Computed values

Lu2BiTe (space group R-3m) / hybrid DFT (HSE06) / E<sub>form</sub>: -1.1 eV/atom
GeSiSnSr<sub>2</sub> (space group Pm, monoclinic) / DFT (PBEsol) / E<sub>form</sub>: -0.6 eV/atom
AsRbSr (space group P4/nmm, tetragonal) / rSCAN / E<sub>form</sub>: -0.9 eV/atom
Cs<sub>4</sub>CuKO<sub>2</sub>Se (space group P4/mmm, tetragonal) / MACE-MPA-0+D3(BJ) (machine-learned potential) / E<sub>form</sub>: -1.1 eV/atom
AuBa<sub>2</sub>Cd<sub>3</sub>Ge<sub>4</sub> (space group C222, orthorhombic) / vdW-DF3-opt1 / E<sub>form</sub>: -0.4 eV/atom
GeS<sub>2</sub>Se<sub>2</sub>Sn (space group C2, monoclinic) / DFT (PBEsol) / E<sub>form</sub>: -0.1 eV/atom
Co<sub>3</sub>FePt<sub>2</sub> (space group P2/m, monoclinic) / optB86b-vdW (remark: doubtful: it includes the strain energy of another functional's geometry) / E<sub>form</sub>: 0.0 eV/atom
In<sub>2</sub>SSe<sub>2</sub> (space group Cc, monoclinic) / DFT (r2SCAN) / E<sub>form</sub>: -0.7 eV/atom
In<sub>2</sub>Na<sub>2</sub>Se<sub>3</sub>Te (space group C2, monoclinic) / SevenNet-l3i5 (machine-learned potential) / E<sub>form</sub>: -0.8 eV/atom
BaPb<sub>3</sub>S<sub>6</sub>Zn<sub>2</sub> (space group C2/m, monoclinic) / DFT (PBEsol) / E<sub>form</sub>: -0.7 eV/atom
NiCu2Pt (space group P4/mmm) / DFT (r2SCAN) / E<sub>form</sub>: -0.1 eV/atom
MoRu (space group Pm-3m, cubic) / DFT (r2SCAN) / E<sub>form</sub>: 0.3 eV/atom
AsBe<sub>2</sub>Ge<sub>2</sub>P<sub>3</sub> (space group C2, monoclinic) / optB86b-vdW / E<sub>form</sub>: -0.3 eV/atom
Br<sub>2</sub>Cl<sub>2</sub>Cs<sub>2</sub>Pt (space group Pmm2, orthorhombic) / TPSS (remark: doubtful: it includes the strain energy of another functional's geometry) / E<sub>form</sub>: -1.3 eV/atom
CNbTi (space group I4<sub>1</sub>md, tetragonal) / r2SCAN+SOC / E<sub>form</sub>: -0.7 eV/atom
GeMg<sub>2</sub>O<sub>6</sub>Ti (space group R3, rhombohedral) / DFT (r2SCAN) / E<sub>form</sub>: -2.8 eV/atom